Simulation summary

When Re substituting for Cu in Cu2ZnSnS4 (space group I-42m) (1 in 8) is calculated with DFT-PBEsol (remark: doubtful: the moment doesn't fit the electron count, so bands are partly filled on this k-mesh), the net spin moment of the cell is 0.700 μB and the largest spin moment on one atom is 0.205 μB.
We ran DFT-PBEsol on P at the Te position in Na3TeH (space group No. 194) (1-in-6 replacement) and found that its net spin moment of the cell is 0.999 μB and its largest spin moment on one atom is 0.279 μB.
We ran DFT-r2SCAN on Zn at the Ni position in NiBa3O4 (space group No. 167) (1-in-4 replacement) and found that its net spin moment of the cell is 6 μB and its largest spin moment on one atom is 1.394 μB.
When Fe at the Ga position (next to 1 Ga and 3 Se) in Ga3InTe2Se2 (space group No. 160) (1-in-12 replacement) is calculated with r2SCAN+rVV10 (remark: doubtful: the moment doesn't fit the electron count, so bands are partly filled on this k-mesh), the net spin moment of the cell is 4.873 μB and the largest spin moment on one atom is 3.650 μB.